First-principles data

AlBaLaO4 in P212121, temperature: 600
functional: Boltzmann equation in PET-MAD, on a structure that the potential relaxed and DFT didn't
share of the lattice thermal conductivity that is tunnelling between modes at 600 K by the Boltzmann equation in a learned potential: 42.23 %
share of the heat-carrying phonons' scattering that is by four-phonon collisions at 600 K by the Boltzmann equation in a learned potential: 8.7 %
free path beyond which half of the heat is carried at 600 K by the Boltzmann equation in a learned potential: 7.0 nm
lattice thermal conductivity along a at 600 K by the Boltzmann equation in a learned potential: 1.30 W/(m K)
lattice thermal conductivity along b at 600 K by the Boltzmann equation in a learned potential: 1.34 W/(m K)
lattice thermal conductivity along c at 600 K by the Boltzmann equation in a learned potential: 1.18 W/(m K)